| crystal | system | theory | remark | decadic logarithm of the uptake rate ratio r(W(110))/r(Ta₂O₅) at 150 °C | decadic logarithm of the uptake rate ratio r(W(110))/r(Ta₂O₅) at 250 °C | decadic logarithm of the uptake rate ratio r(W(110))/r(Ta₂O₅) at 350 °C |
|---|---|---|---|---|---|---|
| bare W(110) vs. a-Ta₂O₅ (4.7 OH/nm²) | initial uptake of tetrakis(dimethylamido)hafnium with no inhibitor, precursor partial pressure 10 Pa | transition-state theory on r2SCAN+rVV10 (no better than guessing on published processes) | this method missed its lab check on sticking probabilities; first steps on ideal surfaces, not a film's selectivity; one patch of a glass that a learned potential made; the slab has a lower form; this approach missed its lab check on selectivity; uptake on Ta2O5 may be too high; uptake on W(110) may be too high | 0.0 | 0.0 | 0.0 |